compound & functional & remark & metal gate effective work function [eV] \\
\hline
AuTi on amorphous HfO2 & r2SCAN meta-GGA & a learned potential made the glass; this method failed a lab check: effective work function on HfO₂ & 3.65 \\